First-principles data

## amorphous SiO2 surface with an OH density of 4.1 nm⁻², Mo(CO)6 adsorbed on a full inhibitor layer of methanesulfonic acid (bound by MeSO3H + OH* → CH3SO3* + H2O; 3.4 per nm²), less one molecule per cell,, 10 Pa gas pressure, 1.45 nm² cell
transition-state theory on r2SCAN+rVV10 results
remark: not checked against measurements; one patch of a glass that a learned potential made; the slab has a lower form; with estimated vibrations
log10 of the equilibrium fractional coverage by the intact molecule, ignoring reactions (250 °C): -4.8

## clean TiN(100), bis(ethylbenzene)molybdenum adsorbed on a full inhibitor layer of trimethoxy(propyl)silane (bound by Si(nPr)(OMe)3 → SiC5H13O2* + CH3O*; 1.7 per nm²), less one molecule per cell,, 10 Pa gas pressure, 1.78 nm² cell
transition-state theory on r2SCAN+rVV10 results
remark: not checked against measurements; its electronic state is in doubt; with estimated vibrations
log10 of the equilibrium fractional coverage by the intact molecule, ignoring reactions (250 °C): -5.9

## Si0.5Ge0.5(100)-p(2×2) (bare surface, buckled dimers), B2H6 adsorbed, 10 Pa gas pressure, 1.22 nm² cell
transition-state theory on HSE06-D3(BJ)//r2SCAN+rVV10 results
remark: not checked against measurements; one random arrangement of the alloy
log10 of the equilibrium fractional coverage by the intact molecule, ignoring reactions (250 °C): -6.7

## pristine Mo(110), H2 adsorbed on a full inhibitor layer of pyrrole (bound by pyrrole → C4H4N* + ½ H2; 4.6 per nm²), 10 Pa gas pressure, 1.54 nm² cell
transition-state theory on r2SCAN+rVV10 results
remark: this method missed its lab check on layers' densities and losses
log10 of the equilibrium fractional coverage by the intact molecule, ignoring reactions (250 °C): -7.7

## amorphous Si3N4 with 4.3 NH2 and 4.3 NH per nm², tricarbonyl(1,3-cyclohexadiene)ruthenium adsorbed, 1.16 nm² cell, gas at 10 Pa
transition-state theory on HSE06-D3(BJ)//r2SCAN+rVV10 results
remark: not checked against measurements; one patch of a glass that a learned potential made; the slab has a lower form
log10 of the equilibrium fractional coverage by the intact molecule, ignoring reactions (250 °C): -6.0

## bare Ru(0001), tricarbonyl(trimethylenemethane)ruthenium adsorbed on a full inhibitor layer of butylamine (bound by BuNH2 → C4H10N* + ½ H2; 2.5 per nm²), less one molecule per cell,, 1.57 nm² cell, gas at 10 Pa
transition-state theory on optB88-vdW//r2SCAN+rVV10 results
remark: not checked against measurements; with estimated vibrations
log10 of the equilibrium fractional coverage by the intact molecule, ignoring reactions (250 °C): 0.0

## bare Cu(111), aniline adsorbed, 0.88 nm² cell, gas at 10 Pa
transition-state theory on optB88-vdW//r2SCAN+rVV10 results
remark: not checked against measurements
log10 of the equilibrium fractional coverage by the intact molecule, ignoring reactions (250 °C): -4.5

## hydroxylated m-ZrO2(-111) surface (4.5 bridging OH/nm²), dicarbonyl(cyclopentadienyl)(ethyl)ruthenium adsorbed, 10 Pa gas pressure, 1.33 nm² cell
transition-state theory on HSE06-D3(BJ)//r2SCAN+rVV10 results
remark: not checked against measurements
log10 of the equilibrium fractional coverage by the intact molecule, ignoring reactions (250 °C): -5.5

## disordered RuO2 adlayer on Ru(0001) with surface OH coverage of 3.8 per nm² (model of native RuOx on Ru), aniline adsorbed, 10 Pa gas pressure, 1.57 nm² cell
transition-state theory on r2SCAN+rVV10 results
remark: not checked against measurements; one patch of a glass that a learned potential made
log10 of the equilibrium fractional coverage by the intact molecule, ignoring reactions (250 °C): 0.0

## amorphous Al2O3 surface with an OH density of 7.2 nm⁻², trimethylgallium adsorbed on a full inhibitor layer of aniline (bound by aniline + OH* → C6H6N* + H2O; 4.5 per nm²), 10 Pa gas pressure, 1.11 nm² cell
transition-state theory on HSE06-D3(BJ)//r2SCAN+rVV10 results
remark: not checked against measurements; one patch of a glass that a learned potential made; the slab has a lower form; with estimated vibrations
log10 of the equilibrium fractional coverage by the intact molecule, ignoring reactions (250 °C): -8.6

## pristine W(110), (cyclopentadienyl)tris(dimethylamido)hafnium adsorbed on a full inhibitor layer of acetylacetone (enol) (bound by Hacac → C5H7O2* + ½ H2; 2.7 per nm²), less one molecule per cell,, 10 Pa gas pressure, 1.48 nm² cell
transition-state theory on r2SCAN+rVV10 results
remark: not checked against measurements; with estimated vibrations
log10 of the equilibrium fractional coverage by the intact molecule, ignoring reactions (250 °C): 0.0

## amorphous Ta2O5 with 4.7 OH per nm², dicarbonyl(cyclopentadienyl)(ethyl)ruthenium adsorbed, 1.27 nm² cell, gas at 10 Pa
transition-state theory on HSE06-D3(BJ)//r2SCAN+rVV10 results
remark: not checked against measurements; one patch of a glass that a learned potential made; the slab has a lower form
log10 of the equilibrium fractional coverage by the intact molecule, ignoring reactions (250 °C): -2.3

## amorphous HfO2 with 6.7 OH per nm², (cyclopentadienyl)tris(dimethylamido)hafnium adsorbed on a full inhibitor layer of acetylacetone (enol) (bound by Hacac + OH* → C5H7O2* + H2O; 3.3 per nm²), 1.19 nm² cell, gas at 10 Pa
transition-state theory on ωB97M-V//r2SCAN+rVV10 results
remark: not checked against measurements; one patch of a glass that a learned potential made; with estimated vibrations
log10 of the equilibrium fractional coverage by the intact molecule, ignoring reactions (250 °C): -7.6

## clean NiAl(110), tetrakis(dimethylamido)hafnium adsorbed on a full inhibitor layer of aniline (bound by aniline → C6H6N* + ½ H2; 4.3 per nm²), less one molecule per cell,, 10 Pa gas pressure, 0.92 nm² cell
transition-state theory on r2SCAN+rVV10 results
remark: not checked against measurements; crowded by its periodic images; with estimated vibrations
log10 of the equilibrium fractional coverage by the intact molecule, ignoring reactions (250 °C): -8.1

## amorphous TiO2 surface with an OH density of 4.1 nm⁻², tricarbonyl(1,3-cyclohexadiene)ruthenium adsorbed, 10 Pa gas pressure, 1.46 nm² cell
transition-state theory on optB88-vdW//r2SCAN+rVV10 results
remark: not checked against measurements; one patch of a glass that a learned potential made
log10 of the equilibrium fractional coverage by the intact molecule, ignoring reactions (250 °C): -4.2

## pristine Co(0001), MoCl5 adsorbed on a full inhibitor layer of acetylacetone (enol) (bound by Hacac → C5H7O2* + ½ H2; 2.7 per nm²), 10 Pa gas pressure, 1.47 nm² cell
transition-state theory on rev-vdW-DF2//r2SCAN+rVV10 results
remark: not checked against measurements; each molecule is taken to wait as the bound ion; the adsorbed precursor is ionized, so this holds only at about one per cell; the inhibitors move aside, over an unknown barrier; with estimated vibrations
log10 of the equilibrium fractional coverage by the intact molecule, ignoring reactions (400 °C): -5.0

## 4H-SiC(0001), with one H on each top Si atom, (dimethylamino)trimethylsilane adsorbed, 0.98 nm² cell, gas at 10 Pa
transition-state theory on ωB97M-V//r2SCAN+rVV10 results
remark: not checked against measurements; on the hexagonally stacked one of this polytype's two terraces
log10 of the equilibrium fractional coverage by the intact molecule, ignoring reactions (250 °C): -8.2